DFT results

Compound	Symmetry	Theory	Remark	Enthalpy of mixing ΔH_mix from the R-3m end members MgAl₇ and GaAl₇ [meV/atom]
MgGaAl14	R-3m	LDA	doubtful: the cell and its end members may not have kept one structure	0.457